Q: What does HISS give for B substituting for C in CaLa2CBi (P4/mmm) (25% B)?
A: The N(E) within ~0.4 eV of E$_{F}$ is 0.360 states/eV per atom.

Q: What does r²SCAN+rVV10 give for a neutral Nb self-interstitial (Nb$_{i}$) in Nb$_{4}$NiInC$_{2}$ (P$\bar{6}$m2) (32-site supercell)?
A: The N(E) within ~0.4 eV of E$_{F}$ is 0.502 states/eV per atom.